Computed values

Crystal  Space group  Case  Method  Result
WS₂ with Nb impurities at 10^20.7 cm⁻³, grown at 900 °C under conditions corresponding to 0.8 on a scale from anion-poor (0) to anion-rich (1)  -  -  VASP (PBEsol)  log₁₀ of the valence-band hole concentration in cm⁻³ 20.70; decimal logarithm of the solubility in atoms per cubic centimetre 20.81; supersaturation in energy terms -0.0826 eV
YScNi  P-62m  -  BEEF-vdW  calculated density 4.97 g/cm³; density of states at the Fermi energy 1.11 per eV per atom
Th2Rh2Pb  P4/mbm  -  r2SCAN  calculated density 12.50 g/cm³; energy relative to competing phases -29 meV atom⁻¹; atomization energy per atom 5.99 eV per atom; density of states at the Fermi energy 0.61 per eV per atom
ZrO2: monoclinic ZrO2 with 1 N and 3 H added, and 2 O removed, in charge state +2, structure 6e9b02  -  -  Ours   (PBEsol)  E_rel (start = 0) -4.31 eV
vacancy-ordered double perovskite Cs2SnBr6  Fm-3m  gap: HSE06, wavelength: 589, thickness: 500  r²SCAN+rVV10 with independent particles and HSE06's gap  ε_∞ (IPA) 3.58
Si: silicon with 1 B added and 3 Si removed, structure 76d9ac  -  -  Ours   (PBEsol)  E_rel (start = 0) -1.61 eV
Mg2SnSe4  Pnma  -  HSE06  calculated direct band gap 2.37 eV
cubic Sr₂HfSiO₆  Fm-3m, No. 225  -  HISS  calculated E_g (HISS) 6.89 eV; calculated smallest vertical gap relative to the band gap E_g, both from HISS 0.00 eV
tetragonal KPbOF  P4/nmm, No. 129  -  r²SCAN+rVV10  calculated VBM–CBM gap 3.3 eV
orthorhombic RaNiSi  Pnma, No. 62  -  r2SCAN  calculated density 6.60 g/cm³; atomization energy per atom 4.02 eV per atom; density of states at the Fermi energy 0.659 per eV per atom
trigonal CaCo₂Al₄Si₃  P-3m1, No. 164  -  r2SCAN  net spin moment 0.0 μB per atom
orthorhombic Nb₄Pt₄Ga₄H  Cmm2, No. 35  treated as non-magnetic  r2SCAN  V/N 17 Å^3/atom
Mo2BC  Cmcm  -  r2SCAN  net spin moment 0.0 μB per atom
monoclinic Ba₅Pd₃H₂(40-1)  C2/m, No. 12  -  r2SCAN  WF 2.2 eV
orthorhombic SnF₄  Fdd2, No. 43  -  r²SCAN+rVV10  calculated VBM–CBM gap 4.0 eV
Tl2AgPS4  C222  (010) surface  HSE06, with the vacuum from r²SCAN+rVV10  ionization energy (HSE06) 4.59 eV; HSE06 electron affinity of the most stable surface 2.52 eV
Rh6Ir4Ge  C2/m  -  r2SCAN  net spin moment 0.0 μB per atom
Ba3P2  Pnma  -  HSE06  calculated direct band gap 1.12 eV
hexagonal PtTl  P6/mmm, No. 191  compare: structure  RPBE  RPBE equilibrium volume 23.32 Å^3/atom; formation energy computed using the RPBE functional -0.090 eV per atom
LaNiSi2  Cmcm  (131) surface, no spin  r2SCAN  surface energy 1.3 J/m^2
monoclinic ZrSnSe₄  P2/m, No. 10  -  optB86b-vdW  calculated VBM–CBM gap 0.0 eV
trigonal FrHf₂N₃  P-3m1, No. 164  -  r²SCAN+rVV10  calculated density 11.07 g/cm³; energy relative to competing phases 71 meV atom⁻¹
tetragonal TbCo₂Ge₂  I4/mmm, No. 139  -  LDA  calculated density 9.45 g/cm³; density of states at the Fermi energy 0.60 per eV per atom
trigonal GaAlPS  P-3m1, No. 164  -  HSE06  calculated VBM–CBM gap 1.8 eV